Relaxed structures from a DFT study of these cases:
- an O vacancy with added H near the interface of amorphous HfO2 on amorphous InGaZn4O7
- an O vacancy near the interface of amorphous HfO2 on amorphous InGaZn4O7

They can include metastable forms and reference structures, such as a clean host or a free molecule. Learned potentials proposed many of the starting structures, and made any amorphous part.

A periodic cell (Ga11Hf40In11O156Zn44, charge +2), relaxed in r2SCAN:
262
Lattice="11 0 0 0 11 0 0 0 26.5684" pbc="T T T"
O 4.41 8.576 0.12
O 2.953 6.431 0.639
O 10.955 7.11 0.589
In 1.442 2.544 0.822
O 6.762 8.937 0.934
O 9.681 9.481 0.916
Zn 0.091 10.797 1.021
Zn 7.307 7.069 1.1
O 6.119 5.531 1.32
O 1.857 9.972 1.266
Zn 2.827 8.345 1.375
Zn 5.84 1.752 1.466
O 1.266 4.482 1.492
In 7.946 10.48 1.641
O 5.145 10.927 1.568
O 10.793 1.556 2.027
Zn 4.359 5.954 1.994
Zn 3.276 0.027 2.117
Zn 10.086 7.91 2.184
O 7.72 1.393 2.396
O 2.569 1.837 2.452
Zn 5.494 9.06 2.482
O 5.299 3.229 2.573
O 8.844 4.063 2.634
Zn 6.873 4.284 2.623
Ga 9.239 2.303 2.811
O 8.363 7.207 2.795
O 4.141 7.773 2.862
Zn 1.389 5.113 3.258
O 3.354 5.38 3.642
O 6.954 9.883 3.622
Zn 0.936 1.75 3.655
O 0.04 6.445 3.705
In 3.66 3.163 3.758
O 10.131 9.132 3.938
O 3.834 10.623 4.042
In 8.985 5.638 4.058
Zn 5.675 0.14 4.385
O 2.062 8.37 4.528
Zn 8.139 8.664 4.534
O 9.865 1.836 4.575
O 1.644 3.401 4.551
O 7.024 4.804 4.552
Ga 3.455 7.056 4.571
Ga 0.298 7.935 4.773
Zn 10.016 10.886 4.832
O 1.093 0.253 5.049
O 5.001 2.035 5.028
Ga 2.593 10.036 5.193
Zn 6.365 3.288 5.436
O 8.079 7.095 5.694
O 4.862 7.416 5.709
O 9.938 4.882 5.831
Zn 6.304 6.162 5.764
Zn 0.97 4.683 5.958
Zn 9.457 3.002 6.156
O 8.77 10.188 6.18
O 2.279 6.111 6.265
O 5.86 10.751 6.436
Ga 1.019 1.492 6.481
O 10.977 7.918 6.582
Zn 4.54 1.245 6.706
O 7.66 2.298 6.752
Ga 7.582 0.363 6.945
O 5.373 4.679 6.861
Zn 5.126 8.929 6.882
O 3.053 9.43 6.931
O 2.683 1.098 7.147
O 0.377 3.1 7.131
In 9.362 6.465 7.22
O 10.682 0.599 7.482
Zn 3.671 5.429 7.458
Zn 10.219 9.547 7.52
Zn 1.824 7.719 7.579
O 5.018 2.024 8.444
In 6.407 3.592 8.354
O 7.89 5.18 8.39
Ga 2.401 10.645 8.379
O 6.026 8.274 8.576
O 10.783 5.843 8.681
O 1.007 9.432 8.72
O 7.533 0.115 8.78
O 9.21 8.158 8.798
Zn 0.719 4.201 8.859
O 2.648 4.243 8.86
O 3.262 7.034 8.927
Ga 10.929 1.433 9.096
Zn 3.198 2.41 9.208
Zn 5.649 0.504 9.444
O 3.938 10.473 9.466
O 1.705 1.122 9.564
In 6.697 6.412 9.627
Zn 4.349 8.507 9.676
In 7.571 9.274 9.882
O 10.448 3.064 9.975
O 5.289 4.877 9.971
Ga 10.174 6.963 10.017
Zn 8.848 4.246 10.094
O 7.29 2.987 10.268
O 10.015 0.429 10.356
In 3.213 5.567 10.471
Zn 8.048 1.214 10.589
In 0.099 9.64 10.65
O 8.763 6.051 10.843
O 0.585 7.597 10.991
O 3.897 2.192 11.113
O 6.532 7.819 11.132
O 6.545 10.943 11.137
Zn 5.586 3.4 11.349
O 9.09 8.975 11.386
In 3.5 0.052 11.551
O 4.042 8.91 11.627
Zn 10.559 1.956 11.739
O 1.766 4.708 11.794
O 1.625 10.179 11.985
Zn 2.252 8.195 12.065
Zn 2.427 2.921 12.166
O 3.987 6.359 12.279
Zn 8.367 7.275 12.421
O 8.853 1.386 12.466
Ga 5.209 7.748 12.607
Zn 8.869 10.397 12.641
O 0.963 1.876 12.973
Zn 6.301 0.125 13.093
Zn 0.601 5.66 13.068
O 5.333 3.946 13.195
O 4.386 0.498 13.41
O 6.703 7.016 13.532
O 8.504 4.162 13.612
O 1.575 7.33 13.609
Zn 3.732 5.056 13.712
O 9.781 6.646 13.719
Zn 6.778 5.03 13.826
Zn 1.052 10.933 13.803
O 10.311 9.979 13.908
Ga 8.429 2.386 14.017
O 7.469 9.874 14.011
O 6.696 1.804 14.112
O 3.033 3.09 14.134
Zn 10.844 8.162 14.307
O 4.671 8.326 14.489
O 0.127 4.396 14.61
Hf 4.903 2.33 14.751
O 2.27 9.778 14.91
Hf 1.223 2.751 14.979
Zn 4.189 10.258 14.966
O 9.517 1.57 15.283
Hf 9.387 5.263 15.285
Hf 2.637 7.719 15.34
O 3.173 5.763 15.437
Hf 8.896 10.319 15.485
O 1.13 0.916 15.634
O 7.369 5.852 15.636
Hf 6.599 7.76 15.563
O 8.518 8.356 16.039
O 4.788 0.792 16.124
O 5.128 3.819 16.056
O 0.753 7.721 16.071
O 8.34 3.759 16.26
O 7.667 0.448 16.602
O 10.468 9.886 16.634
O 1.989 3.34 16.753
O 5.908 9.176 16.907
Hf 1.484 10.312 16.918
O 5.458 6.628 16.964
O 9.852 5.997 17.12
O 3.056 8.81 17.074
Hf 3.455 4.716 17.207
Hf 8.866 2.087 17.273
Hf 6.723 4.697 17.387
Hf 10.335 7.935 17.539
Hf 5.937 0.121 17.707
O 2.1 0.728 18.127
O 10.351 3.486 18.094
Hf 4.56 7.967 18.177
O 10.276 0.961 18.302
O 7.321 2.865 18.337
O 3.071 6.331 18.375
Hf 1.011 2.312 18.53
O 4.979 4.317 18.517
O 0.69 9.224 18.611
O 7.739 5.822 18.737
O 8.919 8.655 18.913
O 4.805 9.912 18.966
O 7.537 0.298 19.066
O 5.169 1.524 19.231
O 2.388 3.866 19.169
Hf 9.637 5.123 19.184
O 0.261 6.713 19.211
Hf 9.373 10.625 19.623
O 5.693 7.452 19.83
Hf 4.258 3.261 20.102
Hf 1.855 5.678 20.144
Hf 7.737 7.707 20.292
Hf 7.265 2.026 20.369
O 8.714 3.651 20.399
O 0.705 2.018 20.506
Hf 1.189 8.863 20.472
Hf 4.439 0.009 20.583
O 2.755 7.555 20.735
O 2.481 10.369 20.664
O 0.001 4.674 20.758
O 9.045 1.159 20.866
O 9.018 6.398 20.946
O 10.919 10.367 21.046
O 5.95 3.458 21.122
O 3.418 1.712 21.207
O 3.572 4.949 21.238
O 8.402 9.525 21.284
O 6.224 0.541 21.465
Hf 10.091 2.772 21.576
Hf 4.753 7.379 21.692
Hf 1.65 0.8 21.907
O 4.785 9.447 21.881
O 0.011 7.947 22.054
O 6.779 7.979 22.162
O 1.431 5.879 22.351
Hf 10.221 5.913 22.519
O 5.791 5.888 22.647
O 7.861 2.534 22.683
Hf 6.662 10.029 22.724
O 1.708 3.106 22.879
Hf 9.988 9.863 22.894
O 10.862 1.14 22.958
Hf 6.562 4.066 23.015
O 1.549 9.705 23.051
O 10.329 3.946 23.233
Hf 2.912 4.556 23.159
O 3.642 7.348 23.393
O 8.306 5.471 23.473
Hf 1.603 7.667 23.467
O 4.635 3.456 23.638
O 8.347 10.871 23.575
O 2.417 0.924 23.838
O 8.917 8.232 23.774
Hf 7.149 7.075 24.103
O 5.76 0.579 24.246
Hf 0.523 2.442 24.514
O 10.998 6.713 24.509
O 6.128 8.894 24.511
Hf 7.77 1.477 24.674
O 2.47 5.666 24.822
O 10.767 9.722 24.839
Hf 4.093 1.849 24.872
Zn 9.148 4.124 24.929
O 7.198 3.551 25.003
O 9.555 2.082 25.134
Hf 1.856 10.394 25.098
O 5.642 6.085 25.247
O 2.146 8.366 25.306
O 2.408 2.934 25.535
Hf 3.946 7.11 25.468
Hf 9.871 8.097 25.67
O 3.702 0.011 25.807
O 0.002 4.091 25.765
O 8.201 7.013 25.928
O 0.826 0.913 26.071
Hf 5.585 10.154 26.072
Zn 5.902 4.371 26.272
O 7.294 0.369 26.352
O 5.112 2.578 26.404
Hf 1.099 5.657 26.397
